Computed values

When a copper-for-zinc substitution (CuZn) in SrZn₂P₂ (P3̄m1) (1 of 12 replaced) is calculated with MACE-MPA-0 (machine-learned potential), the substitution energy is 0.5 eV.
When a gallium-for-germanium substitution (GaGe) (next to 6 Ag and 3 Sc) in ScAgGe (P31m) (1 of 18 replaced) is calculated with DFT (r2SCAN), the substitution energy is 0.1 eV.